La3ZnIn2 [P4/mmm, no. 123] was studied in r²SCAN, where its lowest zone-center optical phonon frequency (negative if imaginary) equals 59.56 cm⁻¹. MgZnSe2 [Pmma, no. 51] was studied in evGW0@r²SCAN, where its calculated band gap E_g equals 3.15 eV. Sc2Ni3Pt [R-3m] was studied in GGA-PBEsol, where its elastic stiffness c33 equals 294.4 GPa, its elastic stiffness c44 equals 76.32 GPa, its polycrystalline Poisson's ratio ν (Hill average) equals 0.303, its longitudinal wave speed c_L in a polycrystal equals 5.518 km/s, its polycrystalline shear wave velocity equals 2.931 km/s and its Debye temperature from elastic constants equals 403.4 K. Within SevenNet-0 (machine-learned potential), CoNi2Ga3 [P4/mmm, no. 123] is found to have a mean atomic volume of 12.2 A^3/atom. Cu2CdGeSeTe3 [Cm, no. 8] ((001) biaxial strain, ε = +1.5%) was studied in r²SCAN (remark: doubtful: the gap is so narrow that the bands may be crossed or inverted), where its calculated smallest direct gap equals 0.089 eV. Within HSE06+D3(BJ), Ta3NbS8 [R-3m, no. 166] is found to have a lowest zone-center optical phonon frequency (negative if imaginary) of 93.04 cm⁻¹. AgCu5 [P4/mmm, no. 123] (under 5 GPa pressure) was studied in r²SCAN, where its a-axis length equals 2.644 angstrom, its unit cell dimension c equals 10.36 angstrom, its density equals 9.761 g/cm³, its average distance from each atom to its closest neighbor equals 2.499 angstrom, its smallest first-neighbour distance of copper equals 2.469 angstrom and its maximum first-shell bond length around copper equals 2.702 angstrom. Within LAK, RbScGeBr6 [P312] is found to have a mean atomic volume of 36.0 A^3/atom. Rb2PdHg2Cl8 [C2/m, no. 12] (+0.75% [010]/[001] shear strain) was studied in r²SCAN, where its average distance from each atom to its closest neighbor equals 2.489 angstrom, its smallest first-neighbour distance of rubidium equals 3.371 angstrom and its maximum first-shell bond length around rubidium equals 3.675 angstrom. Within GGA-PBEsol, CaZnAl [P-62m, no. 189] is found to have an elastic stiffness c33 of 92.33 GPa, an elastic stiffness c44 of 54.87 GPa, a polycrystalline Poisson's ratio ν (Hill average) of 0.217, a longitudinal wave speed c_L in a polycrystal of 5.407 km/s, a polycrystalline shear wave velocity of 3.251 km/s and a Debye temperature from elastic constants of 390.3 K. Within r²SCAN, PtAl4 [R-3m, no. 166] (in the NiAl4 lattice) is found to have a lowest zone-center optical phonon frequency (negative if imaginary) of 94.52 cm⁻¹. Mg2Zn5STe6 [R3m, no. 160] was studied in r²SCAN, where its mean atomic volume equals 28.6 A^3/atom.